DFT results

compound & space group & observed & theory & formation energy [eV per atom] \\
\hline
Y6ScMg5 & Immm & - & DFT-r2SCAN & -0.06 \\
WBiSbO6 & C2 & - & DFT-r2SCAN & -1.82 \\
Mo2V4Ti3 & C2/m & - & DFT-r2SCAN & -0.04 \\
InCs3O3 & P21/c & - & r²SCAN+rVV10 & -1.60 \\
MgCa3 & Cmcm & - & DFT-r2SCAN & -0.01 \\
BaAuZn2Ge & I4mm & - & DFT-r2SCAN & -0.51 \\
ZnAuCuTi & F-43m & - & DFT-r2SCAN & -0.28 \\
CuScS2 & R3m & - & DFT-r2SCAN & -1.46 \\
C10H8N4O3S & P21 & - & r²SCAN+rVV10 & -0.20 \\
CrFeCuO4 & P4122 & - & r²SCAN+U & -1.66 \\
K2PbI4 & Cmmm & - & r²SCAN+rVV10 & -1.27 \\
ScRu4Ga3 & Pmmm & - & DFT-r2SCAN & -0.43 \\
CuRbBr2F & P21/m & - & r²SCAN+U+rVV10 & -1.48 \\
kieserite-type ZnSeO4·H2O & - & formation enthalpy = -993 kJ/mol for ZnSeO4(H2O) & DFT-r2SCAN & -1.07 \\
CrSr5N5 & C2/m & - & DFT-r2SCAN & -0.97 \\
AuRb2Br7 & I4/mmm & - & r²SCAN+rVV10 & -0.90 \\